compound  symmetry  case  functional  remark  direction-averaged hole mass m_h (harmonic mean) [m₀]
InF3  #167  -1% biaxial strain in the (0001) plane  DFT (LDA)  doubtful  3.344